DFT results

formula; case; theory; remark; distance between Ir and the closest atom [Å]
excess Ir atom in non-crystalline Ta3N5; charge -1, mean over cells' lowest sites; r2SCAN; "this method missed its lab check; a learned potential made the glass; charge or spin leaves the guest in some cells"; 2.04